trigonal Ge2Si5As in P-3m1 was studied in r²SCAN+D4, where its heat of formation equals 0.00 eV/atom.
Within r²SCAN+rVV10, tetragonal Ba9O8 in I4/mmm is found to have a heat of formation of -2.63 eV/atom.
orthorhombic BeGeP2 in Pna2_1 was studied in r2SCAN, where its heat of formation equals -0.33 eV/atom.
B9C2N9 in P1 was studied in rev-vdW-DF2, where its heat of formation equals -1.16 eV/atom.
triclinic Gd3Y5O12 in P1 was studied in r2SCAN, where its heat of formation equals -3.81 eV/atom.
Within r2SCAN, BeCN2 in Cmc21 is found to have a heat of formation of -0.60 eV/atom.
Within HSEsol, orthorhombic Ga3AsP3H3 in Cmc2_1 is found to have a heat of formation of -0.26 eV/atom.
trigonal Mg15Ti2O14NF4 in P-3m1 was studied in r2SCAN, where its heat of formation equals -3.02 eV/atom.
Within r2SCAN, Sc4N3 in Cmmm is found to have a heat of formation of -1.85 eV/atom.
Within PBEsol, cubic Sc3CuO in Pm-3m is found to have a heat of formation of -1.33 eV/atom.
Within r2SCAN, trigonal YZr2N3 in P-3m1 is found to have a heat of formation of -1.96 eV/atom.
Within LDA, orthorhombic GeRuO4 in Cmmm is found to have a heat of formation of -1.60 eV/atom.
trigonal CaBi6S4 in P-3m1 was studied in r2SCAN, where its heat of formation equals -0.59 eV/atom.
cubic antiperovskite Mg3PN was studied in r2SCAN, where its heat of formation equals -0.88 eV/atom.
Within r²SCAN+rVV10, orthorhombic Cs2NaInSb2 in Ibam is found to have a heat of formation of -0.65 eV/atom.
Within r²SCAN+U+rVV10, trigonal Co3Si2O5Cl4 in P31m is found to have a heat of formation of -1.87 eV/atom.
Within r2SCAN, ilmenite LN is found to have a heat of formation of -2.77 eV/atom. Experimentally, LiNbO3 (hexagonal, R3c) has a formation enthalpy of -1365.2 kJ/mol (298 K).
Within optB86b-vdW, orthorhombic GeRuTe in Pmn2_1 is found to have a heat of formation of -0.20 eV/atom.
orthorhombic Tb2Ni6CdAl8Si in Cmmm was studied in r2SCAN, where its heat of formation equals -0.62 eV/atom.
Within HSE06+D3, trigonal BTe in P-3m1 is found to have a heat of formation of 0.13 eV/atom.
monoclinic Cs2SmReN4 in Pc was studied in r2SCAN, where its heat of formation equals -0.79 eV/atom.
tetragonal CsSr2LaNi8P8 in P4/nmm was studied in r2SCAN, where its heat of formation equals -0.83 eV/atom.
Within r2SCAN, Ti3TaFe2NiIrAs4 in Cm is found to have a heat of formation of -0.69 eV/atom.
tetragonal ZnCoRhO4 in P4_122 was studied in r2SCAN, where its heat of formation equals -1.32 eV/atom.